DFT results

* PtS2 (platinum disulphide) (space group P6_3mc), isolated sheet, 2-layer stack: rev-vdW-DF2 energy of cleavage 0.36 J/m2
* Sr2P2O7 (distrontium diphosphate) (space group C2/m): SevenNet-0+D3(BJ) (machine-learned potential) lowest zone-center optical phonon frequency (negative if imaginary) 37.31 cm⁻¹
* Nb5Rh (space group P2/m): WC computed band gap E_g 0.00 eV
* YCuSi (space group P-6m2), Va(Si)^0 defect, 36-atom host supercell, chemical potentials taken from the elemental phases: HSE (remark: doubtful: it includes the strain energy of another functional's geometry) E_form 2.27 eV